r2SCAN predicts that Sr2Ag5Cd5 (Cmmm, no. 65) has a minimum over directions of the r2SCAN phonon-limited resistivity ρ at 300 K of 10.24 micro-ohm cm, a ρ_max/ρ_min over crystal directions in r2SCAN of 1.75, a r2SCAN electron-phonon resistivity at 77 K in the Ziman approximation of 2.95 micro-ohm cm, a r2SCAN relative temperature coefficient of the electron-phonon resistivity, d(ln ρ)/dT, at 300 K of 0.341 % per K, a Drude relaxation time at 300 K of 10.2 fs and a plasma energy ħω_p (r2SCAN) of 6.00 eV. r2SCAN gives Ca2Ni3Si5 (Ibam) a minimum over directions of the r2SCAN phonon-limited resistivity ρ at 300 K of 26.68 micro-ohm cm. r2SCAN predicts that Sc6Te2Se (C2/m) has a minimum over directions of the r2SCAN phonon-limited resistivity ρ at 300 K of 58.51 micro-ohm cm. r2SCAN predicts that Hf4N3 (R-3m, no. 166) has a minimum over directions of the r2SCAN phonon-limited resistivity ρ at 300 K of 27.35 micro-ohm cm, a ρ_max/ρ_min over crystal directions in r2SCAN of 1.45, a r2SCAN electron-phonon resistivity at 77 K in the Ziman approximation of 4.16 micro-ohm cm, a r2SCAN relative temperature coefficient of the electron-phonon resistivity, d(ln ρ)/dT, at 300 K of 0.419 % per K, a Drude relaxation time at 300 K of 7.87 fs and a plasma energy ħω_p (r2SCAN) of 4.25 eV. r2SCAN gives PmMg (Pm-3m, no. 221) a minimum over directions of the r2SCAN phonon-limited resistivity ρ at 300 K of 61.62 micro-ohm cm. r2SCAN gives TlCu4Se3 (P4/mmm, no. 123) a minimum over directions of the r2SCAN phonon-limited resistivity ρ at 300 K of 49.44 micro-ohm cm. r2SCAN gives Y3Pd2 (R-3, no. 148) a minimum over directions of the r2SCAN phonon-limited resistivity ρ at 300 K of 191.63 micro-ohm cm. r2SCAN gives Er3Cu2Ga3 (Cmcm, no. 63) a minimum over directions of the r2SCAN phonon-limited resistivity ρ at 300 K of 28.12 micro-ohm cm. r2SCAN predicts that Pd2AgGa (P4/mmm, no. 123) has a minimum over directions of the r2SCAN phonon-limited resistivity ρ at 300 K of 4.16 micro-ohm cm, a ρ_max/ρ_min over crystal directions in r2SCAN of 1.47, a r2SCAN electron-phonon resistivity at 77 K in the Ziman approximation of 0.96 micro-ohm cm, a phonon-limited TCR at 300 K of 0.353 % per K, a Drude relaxation time at 300 K (r2SCAN) of 20.3 fs and a plasma energy ħω_p (r2SCAN) of 6.75 eV. r2SCAN gives Ti2Pd3Pt3 (P63/mmc) a minimum over directions of the r2SCAN phonon-limited resistivity ρ at 300 K of 33.30 micro-ohm cm, a ρ_max/ρ_min over crystal directions in r2SCAN of 1.54, a r2SCAN electron-phonon resistivity at 77 K in the Ziman approximation of 5.27 micro-ohm cm, a phonon-limited TCR at 300 K of 0.369 % per K, a Drude relaxation time at 300 K (r2SCAN) of 57.6 fs and a plasma energy ħω_p (r2SCAN) of 1.50 eV. r2SCAN gives Ag3Ga (P-6m2, no. 187) a minimum over directions of the r2SCAN phonon-limited resistivity ρ at 300 K of 5.47 micro-ohm cm. r2SCAN gives ScZr2Bi (Cmcm, no. 63) a minimum over directions of the r2SCAN phonon-limited resistivity ρ at 300 K of 64.85 micro-ohm cm, a ρ_max/ρ_min over crystal directions in r2SCAN of 1.85, a r2SCAN electron-phonon resistivity at 77 K in the Ziman approximation of 13.67 micro-ohm cm, a r2SCAN relative temperature coefficient of the electron-phonon resistivity, d(ln ρ)/dT, at 300 K of 0.356 % per K, a Drude relaxation time at 300 K (r2SCAN) of 8.8 fs and a plasma energy ħω_p (r2SCAN) of 2.62 eV. r2SCAN gives Zr3GaO (Cmcm, no. 63) a minimum over directions of the r2SCAN phonon-limited resistivity ρ at 300 K of 21.83 micro-ohm cm. r2SCAN gives Sc2OsIr (Fm-3m, no. 225) a minimum over directions of the r2SCAN phonon-limited resistivity ρ at 300 K of 3.28 micro-ohm cm. r2SCAN gives KIrSi (P4/nmm, no. 129) a minimum over directions of the r2SCAN phonon-limited resistivity ρ at 300 K of 23.30 micro-ohm cm, a ρ_max/ρ_min over crystal directions in r2SCAN of 4.22, a r2SCAN electron-phonon resistivity at 77 K in the Ziman approximation of 5.61 micro-ohm cm, a r2SCAN relative temperature coefficient of the electron-phonon resistivity, d(ln ρ)/dT, at 300 K of 0.363 % per K, a Drude relaxation time at 300 K (r2SCAN) of 35.3 fs and a plasma energy ħω_p (r2SCAN) of 2.11 eV. r2SCAN gives Hf5ZrN5 (C2/m, no. 12) a minimum over directions of the r2SCAN phonon-limited resistivity ρ at 300 K of 30.10 micro-ohm cm. r2SCAN predicts that Nb2Te2Se (C2/m, no. 12) has a minimum over directions of the r2SCAN phonon-limited resistivity ρ at 300 K of 121.81 micro-ohm cm. r2SCAN gives Y3Cu2Ga3 (Cmcm, no. 63) a minimum over directions of the r2SCAN phonon-limited resistivity ρ at 300 K of 31.40 micro-ohm cm. r2SCAN gives YPd (Pnma, no. 62) a minimum over directions of the r2SCAN phonon-limited resistivity ρ at 300 K of 20.58 micro-ohm cm. r2SCAN predicts that Sc2SbTe (P63/mmc) has a minimum over directions of the r2SCAN phonon-limited resistivity ρ at 300 K of 26.97 micro-ohm cm. r2SCAN predicts that Ho2Ir2Si (C2/c, no. 15) has a minimum over directions of the r2SCAN phonon-limited resistivity ρ at 300 K of 62.81 micro-ohm cm. r2SCAN predicts that Cs2Th3Te6 (C2/m, no. 12) has a minimum over directions of the r2SCAN phonon-limited resistivity ρ at 300 K of 274.98 micro-ohm cm. r2SCAN gives HfPd5 (Cmmm, no. 65) a minimum over directions of the r2SCAN phonon-limited resistivity ρ at 300 K of 5.71 micro-ohm cm. r2SCAN gives Pd2InSe3 (P-3m1, no. 164) a minimum over directions of the r2SCAN phonon-limited resistivity ρ at 300 K of 55.60 micro-ohm cm.